Formula	Space group	observed	Method	Static permittivity
aluminium antimonate	P2/c, no. 13	AlSbO4 (P42/mnm): static permittivity 6.3 (ceramic, at 4 GHz)	r2SCAN	11